Simulation summary

sodium cadmium orthophosphate (NaCdPO4) [I-4, No. 82], (100) in-plane biaxial strain of -1.5% by PBEsol (remark: without LO-TO splitting) => ω_max(Γ) 1002 cm⁻¹
La3CuSnSe7 [P63], +2.4% biaxial strain in the (0001) plane, other dimensions held by PBEsol (remark: without LO-TO splitting) => ω_max(Γ) 252 cm⁻¹
ordered InP0.5Sb0.5 [R3m, No. 160], at the lattice parameters of In2AsSb by PBEsol (remark: without LO-TO splitting) => ω_max(Γ) 288 cm⁻¹
barium metatantalate (BaTa2O6) [C2/m, No. 12] by r²SCAN+D3(BJ)-ATM (remark: without LO-TO splitting) => ω_max(Γ) 853 cm⁻¹